Calculated properties

In$_{0.5}$Ga$_{0.5}$As(110) (clean surface), etch step *Ga + *AsH2 + HF(g) → *Ga-F + AsH3(g) (HF turning AsH2 into AsH3, with its F going to Ga; once the site has reacted with 2 HF), 1.46 nm² supercell / r2SCAN+rVV10 (remark: not checked against measurements; a better way to the gas may need less; the alloy is an ordered stand-in) / desorption energy E$_{des}$ of the volatile product 0.89 eV
amorphous SiO2 with 1.4 free OH per nm², etch step (*O)2Si(OH)2 + H2O(g) + H2O(g) → (*O)Si(OH)3 + *OH + H2O(g) (H2O breaking the Si-O back bond, with a second H2O as the proton's relay; once the site has reacted with 1 H2O), at the Si that starts bonded to O at 1.61, O at 1.63, O at 1.63 and O at 1.64 Å, whose 1.61 Å bond breaks, 1.45 nm² cell / HSE06-D3(BJ)//r2SCAN+rVV10 with a ωB97M-V cluster correction (remark: not checked against measurements; a better way to the gas may need less; one patch of a glass that a learned potential made; one site of one small amorphous model; the surface is metastable, as it has a lower form) / desorption energy E$_{des}$ of the volatile product 0.42 eV
otherwise clean GaAs(001) surface in its c(4×4)α reconstruction, reaction PH3(g) + Cl* → PH2* + HCl(g) (exchange with a surface group; the molecule's H atom bonds to the surface group's Cl atom, and the rest of the molecule stays on the surface) at a surface Ga atom, adjacent As capped with H, central dimer of the block, 1.28 nm² supercell / RPBE//r2SCAN+rVV10 (remark: not checked against measurements; includes a rearrangement after desorption) / desorption energy of the gas-phase product -0.55 eV
NiCl$_{2}$(10$\bar{1}$4), ligand transfer Cl* + HBr → Br* + HCl, which hands Br to a top Ni atom (originally bonded to 5 Cl), surface unit cell of 1.44 nm² / r2SCAN+rVV10 (remark: not checked against measurements; includes a rearrangement after desorption) / desorption energy of the volatile product -0.93 eV
H-terminated Si(100)-(2×1) (one H per dimer atom), etch step (*Si)2(*SiH)Si• + Br2(g) → (*Si)2(*SiH)SiBr + Br(g) (the dangling bond taking Br from Br2), 1.18 nm² supercell / rev-vdW-DF2//r2SCAN+rVV10 (remark: not checked against measurements) / desorption energy E$_{des}$ of the volatile product 0.71 eV
pristine (0001) facet of β-phase Si$_{3}$N$_{4}$, etch step *NH2 + *NH → *N + NH3(g) (NH3 forming from NH2 and a neighbouring NH; once the site has reacted with 3 HBr), 1.50 nm² supercell / HSE06-D3(BJ)//r2SCAN+rVV10 (remark: not checked against measurements; the surface is metastable, as it has a lower form) / desorption energy E$_{des}$ of the volatile product 2.19 eV
fluorinated β-Ga$_{2}$O$_{3}$(010) with 11.6×10¹⁴ F/cm², ligand transfer F* + SiF3Cl → Cl* + SiF4, which hands Cl to a top Ga atom (originally bonded to 3 F and 2 O), surface unit cell of 1.37 nm² / RPBE//r2SCAN+rVV10 (remark: not checked against measurements; includes a rearrangement after desorption; the ligand ends on another atom; the surface is metastable, as it has a lower form) / desorption energy of the volatile product -1.40 eV
hydroxylated Al$_{2}$O$_{3}$(0001) of the α phase, with 15.3 bridging OH groups per nm², reaction O-H* + TiCp(NMe2)3 → O-Ti(C5H5)(NMe2)2* + HNMe2 (first ligand exchange), 1.37 nm² surface cell / HSE06-D3(BJ)//r2SCAN+rVV10 (remark: not checked against measurements; includes a rearrangement after desorption; other bonds change too) / E$_{des}$ of the gas-phase product -0.73 eV